Within r2SCAN molecular dynamics, the recoil ejection of Al from the surface of O-modified Al(110) (1.1 O nm⁻² added to the bare surface) (kick along the outward normal to Al, 6 Al-Al and 1 Al-O bonds to the surface, 0.43 Å below the highest atom, 0.90 nm² cell at 0 K) (remark: not checked against measurements) is found to have an outward kinetic energy left to the Al once it has escaped (estimated after a recoil of 5.551 eV) of 0.33 eV and an outward kinetic energy left to the Al once it has escaped (estimated after a recoil of 6.8 eV) of 1.86 eV.